Within HSE06 defect energies in mass action, Al-doped 4H-SiC (10^19.2 cm⁻³) grown at 1525 °C with an anion share of 0.8 is found to have a log10 p (cm^-3) of 18.01, a log10 of the compensating charge density in e/cm³ of 15.33 and a supersaturation (μ − μ_sat) of -0.0546 eV.